{"formula": "hydrogen-terminated silicon (111) surface (one H per topmost atom) after uptake of 1.7 HF per square nanometer", "case": "recoil ejection of Si(SiH)F2 from the surface, 1.15 nm² cell, 0 K, one simulation of a 24.88 eV kick along the outward normal to the whole Si(SiH)F₂ unit, which is anchored by 3 Si-Si bonds and whose Si sits 2.98 Å below the top atom", "xc": "r2SCAN molecular dynamics", "Si(SiH)F₂ restoring force (t = 7.59 fs) [eV/Å]": 3.20, "Si(SiH)F₂ restoring force (t = 15.17 fs) [eV/Å]": 4.82, "Si(SiH)F₂ restoring force (t = 22.83 fs) [eV/Å]": 4.90, "Si(SiH)F₂ restoring force (t = 30.54 fs) [eV/Å]": 3.85, "Si(SiH)F₂ restoring force (t = 39.55 fs) [eV/Å]": 2.11, "Si(SiH)F₂ restoring force (t = 48.66 fs) [eV/Å]": 1.52}